Calculated properties

compound	case	method	remark	result
interstitial O in the subsurface of Al/Sc-terminated Al3Sc(111)	1.1 O atoms/nm², most stable site up to 2.15 Å deep	r²SCAN+rVV10 on rescaled rev-vdW-DF2 geometries	the same calculation in rev-vdW-DF2 missed its lab check on pure metals	oxygen absorption energy from H2O gas with release of H2 gas (positive = endothermic) -1.10 eV; energy relative to adsorbed O 1.26 eV
Si-terminated Mo3Si(110) with subsurface interstitial O	1.5 O atoms/nm², most stable site up to 2.15 Å deep	BEEF-vdW on rescaled rev-vdW-DF2 geometries	the same calculation in rev-vdW-DF2 missed its lab check on pure metals	oxygen absorption energy from H2O gas with release of H2 gas (positive = endothermic) 2.46 eV; energy relative to adsorbed O 3.00 eV
subsurface interstitial B under the Si-terminated CoSi2(111) surface	2.0 B atoms/nm², most stable site 2.58 to 5.16 Å deep	BEEF-vdW on rescaled rev-vdW-DF2 geometries	the same calculation in rev-vdW-DF2 missed its lab check on pure metals; the thin clean slab is slightly more stable with its upper planes slid	boron absorption energy (gas reference: BH3 minus 3/2 H2, negative for exothermic uptake) 1.08 eV; energy relative to adsorbed B 1.03 eV
Pt(111) with subsurface interstitial O	2.1 O atoms/nm², most stable site 2.15 to 4.3 Å deep	rev-vdW-DF2	this method missed its lab check on pure metals	oxygen absorption energy from H2O gas with release of H2 gas (positive = endothermic) 3.74 eV; energy relative to adsorbed O 2.67 eV
subsurface F interstitial at the Si-terminated (112) surface of tetragonal WSi2	1.2 F atoms/nm², most stable site up to 2.15 Å deep	RPBE on rescaled rev-vdW-DF2 geometries	the same calculation in rev-vdW-DF2 missed its lab check on pure metals	F absorption energy relative to gas-phase HF − ½ H2 (negative = exothermic) 2.81 eV; energy relative to adsorbed F 4.46 eV
interstitial F in the subsurface of Al/Co-terminated CoAl(110)	1.5 F atoms/nm², most stable site 2.15 to 4.3 Å deep	r²SCAN+rVV10 on rescaled rev-vdW-DF2 geometries	the same calculation in rev-vdW-DF2 missed its lab check on pure metals; the slab may have a lower magnetic state	F absorption energy relative to gas-phase HF − ½ H2 (negative = exothermic) 3.57 eV; energy relative to adsorbed F 4.60 eV
subsurface interstitial S under the Si-terminated tetragonal MoSi2(112) surface	1.2 S atoms/nm², most stable site 2.15 to 4.3 Å deep	RPBE on rescaled rev-vdW-DF2 geometries	the same calculation in rev-vdW-DF2 missed its lab check on pure metals; metastable, as a structure with a displaced host atom lies over 1 eV lower	sulfur absorption energy from H2S gas with release of H2 gas (positive = endothermic) 5.60 eV; energy relative to adsorbed S 6.53 eV
subsurface interstitial H under the Al(111) surface	2.0 H atoms/nm², most stable site up to 2.15 Å deep	RPBE on rescaled rev-vdW-DF2 geometries	the same calculation in rev-vdW-DF2 missed its lab check on pure metals	reaction energy ΔE for 1/2 H2(g) → absorbed H (ΔE < 0 exothermic) 0.82 eV; energy relative to adsorbed H 0.47 eV
Mo(111) with subsurface interstitial N	1.9 N atoms/nm², most stable site 2.15 to 4.3 Å deep	RPBE on rescaled rev-vdW-DF2 geometries	the same calculation in rev-vdW-DF2 missed its lab check on pure metals	nitrogen absorption energy (gas reference: NH3 minus 3/2 H2, negative for exothermic uptake) 1.42 eV; energy relative to adsorbed N 1.70 eV
Al-terminated Al3Ta(110) with subsurface interstitial N	1.4 N atoms/nm², most stable site 2.15 to 4.3 Å deep	rev-vdW-DF2	this method missed its lab check on pure metals	nitrogen absorption energy (gas reference: NH3 minus 3/2 H2, negative for exothermic uptake) 1.10 eV; energy relative to adsorbed N 1.13 eV
subsurface interstitial B under the Ni/Si-terminated NiSi(111) surface	axes b < a < c, 1.3 B atoms/nm², most stable site up to 2.15 Å deep	BEEF-vdW on rescaled rev-vdW-DF2 geometries	the same calculation in rev-vdW-DF2 missed its lab check on pure metals	boron absorption energy (gas reference: BH3 minus 3/2 H2, negative for exothermic uptake) -0.03 eV; energy relative to adsorbed B 0.85 eV
subsurface interstitial H under the Rh(110) surface	1.6 H atoms/nm², most stable site 2.15 to 4.3 Å deep	BEEF-vdW on rescaled rev-vdW-DF2 geometries	the same calculation in rev-vdW-DF2 missed its lab check on pure metals	reaction energy ΔE for 1/2 H2(g) → absorbed H (ΔE < 0 exothermic) 0.48 eV; energy relative to adsorbed H 0.69 eV
Al-terminated RuAl(100) with subsurface interstitial O	1.4 O atoms/nm², most stable site 2.15 to 4.3 Å deep	BEEF-vdW on rescaled rev-vdW-DF2 geometries	the same calculation in rev-vdW-DF2 missed its lab check on pure metals	oxygen absorption energy from H2O gas with release of H2 gas (positive = endothermic) 1.75 eV; energy relative to adsorbed O 2.98 eV
interstitial N in the subsurface of Si-terminated C54-TiSi2(111)	axes a < b < c, 1.5 N atoms/nm², most stable site up to 2.15 Å deep	BEEF-vdW on rescaled rev-vdW-DF2 geometries	the same calculation in rev-vdW-DF2 missed its lab check on pure metals; the clean surface is partly reconstructed	nitrogen absorption energy (gas reference: NH3 minus 3/2 H2, negative for exothermic uptake) 0.52 eV; energy relative to adsorbed N 0.78 eV
W(110) with subsurface interstitial H	1.8 H atoms/nm², most stable site up to 2.15 Å deep	rev-vdW-DF2	this method missed its lab check on pure metals	reaction energy ΔE for 1/2 H2(g) → absorbed H (ΔE < 0 exothermic) 1.01 eV; energy relative to adsorbed H 1.73 eV
subsurface interstitial N under the Si-terminated MnP-type RhSi(011) surface	axes b < a < c, 1.3 N atoms/nm², most stable site up to 2.15 Å deep	r²SCAN+rVV10 on rescaled rev-vdW-DF2 geometries	the same calculation in rev-vdW-DF2 missed its lab check on pure metals	nitrogen absorption energy (gas reference: NH3 minus 3/2 H2, negative for exothermic uptake) 2.77 eV; energy relative to adsorbed N 1.14 eV
subsurface phosphorus occupying an interstitial position in Al-terminated theta-CuAl2(001)	1.4 P atoms/nm², most stable site 2.15 to 4.3 Å deep	rev-vdW-DF2	this method missed its lab check on pure metals; a whole plane shifted sideways, so it may depend on the slab's size; metastable, as a structure with a displaced host atom lies lower	phosphorus absorption energy (gas reference: PH3 minus 3/2 H2, negative for exothermic uptake) 1.25 eV; energy relative to adsorbed P 2.69 eV
interstitial C in the subsurface of Al/Ni-terminated NiAl(110)	1.4 C atoms/nm², most stable site 2.15 to 4.3 Å deep	BEEF-vdW on rescaled rev-vdW-DF2 geometries	the same calculation in rev-vdW-DF2 missed its lab check on pure metals; a whole plane shifted sideways, so it may depend on the slab's size	ΔE_abs of C vs. gas-phase CH4 − 2 H2 (negative = exothermic) 3.95 eV; energy relative to adsorbed C 1.69 eV
Si-terminated TaSi2(10-12) with subsurface interstitial B	1.0 B atoms/nm², most stable site up to 2.15 Å deep	r²SCAN+rVV10 on rescaled rev-vdW-DF2 geometries	the same calculation in rev-vdW-DF2 missed its lab check on pure metals	boron absorption energy (gas reference: BH3 minus 3/2 H2, negative for exothermic uptake) -0.62 eV; energy relative to adsorbed B 0.33 eV
interstitial B in the subsurface of Co/Si-terminated CoSi(100)	1.3 B atoms/nm², most stable site 2.15 to 4.3 Å deep	r²SCAN+rVV10 on rescaled rev-vdW-DF2 geometries	the same calculation in rev-vdW-DF2 missed its lab check on pure metals; the slab may have a lower magnetic state; the clean slab may be magnetic; metastable, as a structure with a displaced host atom lies lower	boron absorption energy (gas reference: BH3 minus 3/2 H2, negative for exothermic uptake) 1.41 eV
subsurface interstitial H under the Ru/Si-terminated CsCl-type RuSi(110) surface	1.4 H atoms/nm², most stable site up to 2.15 Å deep	rev-vdW-DF2	this method missed its lab check on pure metals	reaction energy ΔE for 1/2 H2(g) → absorbed H (ΔE < 0 exothermic) 0.86 eV; energy relative to adsorbed H 1.10 eV
Al-terminated Al3Ti(110) with subsurface interstitial O	1.4 O atoms/nm², most stable site 2.15 to 5 Å deep	rev-vdW-DF2	this method missed its lab check on pure metals	oxygen absorption energy from H2O gas with release of H2 gas (positive = endothermic) -0.40 eV; energy relative to adsorbed O 1.58 eV
interstitial H in the subsurface of Al/Ir-terminated IrAl(110)	2.0 H atoms/nm², most stable site 2.15 to 4.3 Å deep	rev-vdW-DF2	this method missed its lab check on pure metals	reaction energy ΔE for 1/2 H2(g) → absorbed H (ΔE < 0 exothermic) 1.29 eV; energy relative to adsorbed H 1.89 eV
subsurface interstitial H under the ferromagnetic Co(0001) surface	2.1 H atoms/nm², most stable site up to 2.15 Å deep	r²SCAN+rVV10 on rescaled rev-vdW-DF2 geometries	the same calculation in rev-vdW-DF2 missed its lab check on pure metals	reaction energy ΔE for 1/2 H2(g) → absorbed H (ΔE < 0 exothermic) 0.30 eV; energy relative to adsorbed H 0.90 eV